Calculated properties

formula	symmetry	system	functional	remark	result
layered perovskite Sr2MoO4	I4/mmm	+3% biaxial strain in the (001) plane, other dimensions held	GGA-PBEsol	-	density of states N(E) averaged over approximately E_F ± 0.2 eV 0.495 states/eV per atom; mean in-plane stress σ_∥ (positive = tensile) 9.361 GPa
TiHfSiGe	Pmmm	-	rev-vdW-DF2	-	density of states N(E) averaged over approximately E_F ± 0.2 eV 0.521 states/eV per atom
rock-salt HgO	Fm-3m	-	DFT-LDA	doubtful	density of states N(E) averaged over approximately E_F ± 0.2 eV 0.259 states/eV per atom
manganese telluride (MnTe)	P6_3/mmc	+3.38% shear deformation between [0001] and [11-20]	GGA-PBEsol	doubtful	density of states N(E) averaged over approximately E_F ± 0.2 eV 0.343 states/eV per atom
rock-salt SnSb	Fm-3m	+2% uniaxial strain along [111]	GGA-PBE	doubtful: the k-mesh, or the interpolation on it, may be too coarse	density of states N(E) averaged over approximately E_F ± 0.2 eV 0.475 states/eV per atom; mean magnitude of the group velocity on the Fermi surface 13.08 10⁵ m/s
RuPdZn2	Pmm2	-	GGA-PBEsol	-	density of states N(E) averaged over approximately E_F ± 0.2 eV 0.701 states/eV per atom; mean magnitude of the group velocity on the Fermi surface 3.706 10⁵ m/s
LaAl2Ge2	P-3m1	-	GGA-PBEsol	-	density of states N(E) averaged over approximately E_F ± 0.2 eV 0.363 states/eV per atom; isotropically averaged Drude plasma energy 4.394 eV; basal-plane Drude plasma energy ħω_p 5.176 eV; Drude plasma energy ħω_p along the c axis 2.083 eV; bulk resistivity × MFP, directional mean 17.79 10⁻¹⁶ Ω m²; in-plane ρλ product 13.20 10⁻¹⁶ Ω m²
Au3Sn	P-6m2	-	AM05	-	density of states N(E) averaged over approximately E_F ± 0.2 eV 0.316 states/eV per atom; mean magnitude of the group velocity on the Fermi surface 11.36 10⁵ m/s
CaLuAl4Ge4	P2/m	on the lattice of SrLuAl4Ge4	GGA-PBE	-	density of states N(E) averaged over approximately E_F ± 0.2 eV 0.218 states/eV per atom
YRu2RhSi2	Cmmm	+3.38% shear deformation between [100] and [001]	GGA-PBEsol	-	density of states N(E) averaged over approximately E_F ± 0.2 eV 0.660 states/eV per atom; E(ε) − E(0) 6.588 meV atom⁻¹; shear stress τ 3.961 GPa
titanium carbide (TiC)	P6_3/mmc	-	GGA-PBEsol	-	density of states N(E) averaged over approximately E_F ± 0.2 eV 0.129 states/eV per atom
HfTiCN	R3m	-	GGA-PBEsol	-	density of states N(E) averaged over approximately E_F ± 0.2 eV 0.295 states/eV per atom; mean magnitude of the group velocity on the Fermi surface 6.627 10⁵ m/s
HfTiVN3	I4mm	(001)-plane biaxial strain: -0.5%	optB88-vdW	-	density of states N(E) averaged over approximately E_F ± 0.2 eV 0.493 states/eV per atom
Al4P2AsN	Pmm2	pressurized to 1.5 GPa	GGA-PBE	-	density of states N(E) averaged over approximately E_F ± 0.2 eV 0.029 states/eV per atom
Hf4TiC2N3	R3m	-	GGA-PBE	-	density of states N(E) averaged over approximately E_F ± 0.2 eV 0.256 states/eV per atom
CuIn	R-3m	-	GGA-PBEsol	-	density of states N(E) averaged over approximately E_F ± 0.2 eV 0.358 states/eV per atom; mean magnitude of the group velocity on the Fermi surface 12.04 10⁵ m/s
Be5Hf	P6/mmm	+1.5% shear deformation between [1-100] and [0001]	GGA-PBEsol	-	density of states N(E) averaged over approximately E_F ± 0.2 eV 0.225 states/eV per atom; E(ε) − E(0) 1.132 meV atom⁻¹; shear stress τ 2.494 GPa
Ni3Sn4	C2/m	under biaxial strain of +1.6% in the (010) plane, other dimensions fixed	GGA-PBE	-	density of states N(E) averaged over approximately E_F ± 0.2 eV 0.482 states/eV per atom; E(ε) − E(0) 6.133 meV atom⁻¹; mean in-plane stress σ_∥ (positive = tensile) 3.058 GPa
Ti2PtCu	P4/mmm	-	GGA-PBEsol	-	density of states N(E) averaged over approximately E_F ± 0.2 eV 1.146 states/eV per atom; mean magnitude of the group velocity on the Fermi surface 2.803 10⁵ m/s
Pb3In5	C222	-	r2SCAN meta-GGA	-	density of states N(E) averaged over approximately E_F ± 0.2 eV 0.477 states/eV per atom
TaWCN	Pmm2	+3% uniaxial strain along [001], other dimensions held	r2SCAN meta-GGA	-	density of states N(E) averaged over approximately E_F ± 0.2 eV 0.090 states/eV per atom
Hf2WC3	I4/mmm	-	optB86b-vdW	-	density of states N(E) averaged over approximately E_F ± 0.2 eV 0.355 states/eV per atom
In2BP2As	P3m1	-	LAK	-	density of states N(E) averaged over approximately E_F ± 0.2 eV 0.042 states/eV per atom
Zr2CoCu	Pm	+1.5% axial strain along [001] at fixed cross-section	DFT-LDA	-	density of states N(E) averaged over approximately E_F ± 0.2 eV 0.904 states/eV per atom; mean magnitude of the group velocity on the Fermi surface 2.263 10⁵ m/s
La2PdCuSb4	P-4m2	-1.5% biaxial strain in the (001) plane	GGA-PBEsol	-	density of states N(E) averaged over approximately E_F ± 0.2 eV 0.455 states/eV per atom; E(ε) − E(0) 3.300 meV atom⁻¹; mean in-plane stress σ_∥ (positive = tensile) -1.501 GPa
C40 vanadium disilicide	P6_222	-	GGA-PBEsol	-	density of states N(E) averaged over approximately E_F ± 0.2 eV 0.583 states/eV per atom
GeSSe	C2/m	-	rev-vdW-DF2	-	density of states N(E) averaged over approximately E_F ± 0.2 eV 0.147 states/eV per atom; G_VRH 19.85 GPa; aggregate Young's modulus Y (VRH) 50.49 GPa; Poisson's ratio from the Hill-averaged bulk and shear moduli 0.272
ThCr2Si2-type Co2ScSi2	-	-	GGA-PBEsol	-	density of states N(E) averaged over approximately E_F ± 0.2 eV 0.489 states/eV per atom
NbGeCSi	P3m1	on the lattice of TiGeCSi	GGA-PBEsol	-	density of states N(E) averaged over approximately E_F ± 0.2 eV 0.336 states/eV per atom; mean magnitude of the group velocity on the Fermi surface 6.022 10⁵ m/s
TiTaRuCo	Pmmm	-	GGA-PBEsol	-	density of states N(E) averaged over approximately E_F ± 0.2 eV 0.758 states/eV per atom; mean magnitude of the group velocity on the Fermi surface 3.382 10⁵ m/s; spin polarisation near the Fermi level 22.57 %; G_VRH 81.36 GPa; aggregate Young's modulus Y (VRH) 218.0 GPa; maximum site-projected spin moment 1.202 μ_B
AuCuSn8	C222	-1% biaxial strain in the (001) plane	optB88-vdW	-	density of states N(E) averaged over approximately E_F ± 0.2 eV 0.452 states/eV per atom; E(ε) − E(0) 1.611 meV atom⁻¹; mean in-plane stress σ_∥ (positive = tensile) -0.969 GPa
VTaSi2	Pmmm	-	DFT-LDA	-	density of states N(E) averaged over approximately E_F ± 0.2 eV 0.582 states/eV per atom; mean magnitude of the group velocity on the Fermi surface 5.225 10⁵ m/s